| Formula | Symmetry | System | Method | Remark | Result |
|---|---|---|---|---|---|
| MgRh₂Pt | P4/mmm | - | HSE12s | - | density of electronic states g(E) within roughly 0.4 eV on either side of the Fermi level 0.471 states/eV per atom |
| (001) V₄W₅ surface | C2/m | 19.5 Å film | HSE12s | - | calculated band gap E_g 0.0 eV |
| Cu2CoTi3S8 | R-3m | As substituting for S (next to 1 Cu and 3 Ti), 1 in 16 | r2SCAN+rVV10 | - | density of electronic states g(E) within roughly 0.4 eV on either side of the Fermi level 0.321 states/eV per atom; spin polarization around the Fermi energy 30.76 %; total spin magnetic moment of the cell 1.022 μ_B; largest local magnetic moment (spin contribution) 0.865 μ_B |
| SrBi2O4 | C2/m | Br substituting for O (site 3 of 4), 1 in 16 | MACE-MPA-0+D3(BJ) (machine-learned potential) | - | ΔE_sub 1.3 eV |
| Y8P3S4 | C2/m | neutral H interstitial, 30-atom cell, from the pure elements | LDA | doubtful: it includes the strain energy of another functional's geometry | energy of formation -0.7 eV |
| SrW2O6 | C2/m | (010) surface, 4.4 Å film | r2SCAN+rVV10 | - | conduction band minimum below the vacuum level 3.6 eV |
| Cr₈Ru | I4/mmm | - | HSE06 | - | calculated band gap E_g 0.0 eV |
| Mn4BeSn7 | Cm | close pair | MACE-MPA-0 (machine-learned potential) | - | pair interaction energy E_int (negative values indicate attraction) 0.008 eV |
| h-LiMnBO₃ | - | zinc atom occupying a lithium lattice site (Zn_Li), 1 in 6 | r2SCAN | not the ground state; doubtful: the moment doesn't fit the electron count, so bands are partly filled on this k-mesh | total spin magnetic moment of the cell 30.28 μ_B; largest local magnetic moment (spin contribution) 4.337 μ_B |
| FePd3Cu | Cmcm | (110) surface, 7.6 Å film | r2SCAN+rVV10 | doubtful: it includes the strain energy of another functional's geometry | surface energy σ 2.2 J/m^2 |
| Pt₄S₂Se₃Te₃ | - | antimony atom occupying a tellurium lattice site (Sb_Te) (site 1 of 3) in a sheet, 1 in 6 | r2SCAN+D3(BJ) | - | lattice parameter a 3.755 Å; b lattice parameter 6.525 Å; out-of-plane distance between the outermost atoms 8.156 Å; average bond length at the dopant site (3 nearest neighbors) 2.651 Å; ΔA_atom/A_atom -0.236 % |
| Sc₄Ir₂In | R3̄m | palladium atom occupying an iridium lattice site (Pd_Ir), 1 in 8 | PBEsol | - | ΔE_sub 0.3 eV |
| (112̄0) Zr₂GaC surface | R3m | 6.6 Å film | r2SCAN | - | surface energy σ 1.9 J/m^2 |
| Mg₃Ru | I4/mmm | neutral ruthenium vacancy (V_Ru), 32-atom cell, Ru-rich | LDA | doubtful: it includes the strain energy of another functional's geometry | energy of formation 0.1 eV |
| (101̄1) TaCo₆Si₆ surface | P6/mmm | 3.6 Å film | HSE06 | - | calculated band gap E_g 0.0 eV |
| Zr₅Ge₂Sb | Fmmm | neutral antisite antimony on the germanium sublattice (Sb_Ge), 32-atom cell, from the pure elements | LDA | doubtful: it includes the strain energy of another functional's geometry | energy of formation 0.2 eV |